{"compound": "TaVC2", "space_group": "P4/mmm", "system": "(110) surface, 8.6 Å film", "method": "PW91", "work function Φ [eV]": 3.84}
{"compound": "orthorhombic niobium tungsten oxide NbWO4 (100) surface", "space_group": "Cmmm", "system": "d_slab = 10.5 Å", "method": "LDA", "N(E) within ~0.2 eV of EF [states/eV per atom]": 0.461}